First-principles data

crystal & space group & method & remark & elastic constant (C11) [GPa] & elastic constant (C12) [GPa] & elastic constant (C13) [GPa] & elastic constant (C33) [GPa] & elastic constant (C44) [GPa] & elastic constant (C14) [GPa] \\
\hline
Sc$_{3}$Rh$_{4}$Sb & R$\bar{3}$m & DFT-r2SCAN & elastically unstable & 225 & 140 & 115 & 237 & -7.3 & -37.5 \\